DFT results

According to r²SCAN, ZrPt2Ge (Cmcm) has a Pt 5d PDOS at EF (states/eV/Pt atom) of 0.29, a Zr 4d PDOS at EF (states/eV/Zr atom) of 0.64, a Ge 4s PDOS at EF (states/eV/Ge atom) of 0.018 and a Ge 4p PDOS at EF (states/eV/Ge atom) of 0.31. At the r2SCAN+U shifted to the HSE06 gap level, FeY3O6 (Cmc2_1) shows a refractive index along the a axis at 589 nm of 1.98, a refractive index along the b axis at 589 nm of 1.98 and a RI at 589 nm (along c) of 2.03. At the r²SCAN level, KH2PO2 (C2/c) shows a ΔE_hull of 35 meV/atom, an atomization energy per atom of 3.88 eV atom⁻¹ and a calculated density of 2.05 g/cm³. According to HSE, C12H4F6 (C2/c) has a calculated Eg (direct) of 4.86 eV and a calculated Eg^SOC of 4.83 eV.